Computed values

We ran DFT (r2SCAN) on Sr8Pd23PtO32 (I-4m2) and found that its bulk modulus is 174 GPa.
When Ru16AlSi15 (Fm-3m) is calculated with DFT (r2SCAN), the bulk modulus is 277 GPa.
We ran DFT (r2SCAN) on Sc5Pt2Sb (I4/mcm) and found that its bulk modulus is 88 GPa.
When MnSb2O6 (P321) is calculated with r²SCAN+U, the bulk modulus is 159 GPa.
We ran DFT (r2SCAN) on Ag2CaO4 (I41/a, no. 88) and found that its bulk modulus is 111 GPa.
When Hf3InC (Pm-3m) is calculated with DFT (r2SCAN), the bulk modulus is 152 GPa.
When GaCoMg (Imma, no. 74) is calculated with DFT (r2SCAN), the bulk modulus is 104 GPa.
We ran r²SCAN+rVV10 on Bi2Na5Cs (P3m1, no. 156) and found that its bulk modulus is 13 GPa.